First-principles data

crystal; space group; case; theory; result
Bi₂TiO₅; Cmc2₁, no. 36; (010) facet; DFT-r2SCAN; surface energy γ 0.67 J/m²
Hf₂ZrN₄; Cmcm, no. 63; -; a calculation of effective masses (r2SCAN on HSE06's structure, without spin-orbit coupling); energy separation between the highest and second-highest valence bands at the VBM k-point 0.34 eV